Simulation summary

CuCr2O4 (I41/amd), (110) surface, ending in 2 O over 2 Cr by r2SCAN -> work function 5.10 eV
Ti4GeSi7 (P-1), (110) surface, ending in TiGe over Si by r2SCAN -> work function 4.47 eV
La9In3C2(10-11) slab (P-3m1), outermost layer La3In3, subsurface La6C2 by r2SCAN -> work function 2.78 eV
HfTi2C2(10-11) slab (R-3m), outermost layer Ti, subsurface C and Hf by r2SCAN -> work function 3.24 eV
Sc2CuAu(100) slab (Fm-3m), outermost layer CuAu, subsurface 2 Sc by r2SCAN -> work function 4.41 eV
SrPd2Cu3(0001) slab (P6/mmm), outermost layer SrPd2, subsurface 3 Cu by r2SCAN -> work function 3.28 eV
Y5Ge6 (Cmmm), (001) surface, ending in Y3Ge2 over Y2Ge4 by r2SCAN -> work function 3.71 eV
Mn(110) slab (P4_132), outermost layer a half layer of Mn, subsurface Mn by r2SCAN -> work function 3.85 eV [experiment: Mn (I-43m): work function = 3.9 eV (polycrystal, preferred literature value)]
TaNi3Pt4(101) slab (I4/mmm), outermost layer Pt, subsurface Ta by r2SCAN -> work function 4.92 eV
GdRhSi(100) slab (Pnma), outermost layer a half layer of Gd, subsurface a half layer of Gd and Rh by r2SCAN -> work function 2.39 eV
Fe5B2P(001) slab (I4/mcm), outermost layer P, subsurface 2 Fe by r2SCAN -> work function 5.03 eV
YNi4Al8(110) slab (I4/mmm), outermost layer a half layer of Al, subsurface YNi2 by r2SCAN -> work function 3.89 eV
FeBe5(110) slab (F-43m), outermost layer 2 Be, subsurface FeBe3 by r2SCAN -> work function 4.36 eV
tetragonal Nb5Ge3(101) slab, outermost layer a half layer of Nb, subsurface Ge by r2SCAN -> work function 4.03 eV
half-Heusler NbRuSb(100) slab (F-43m), outermost layer a half layer of Ru, subsurface NbSb by r2SCAN -> work function 3.74 eV
TaN(10-10) slab (P-62m), outermost layer TaN, subsurface Ta by r2SCAN -> work function 3.72 eV [experiment: TaN (phase not stated): work function = 4.3 eV (film, approximate, gate metal)]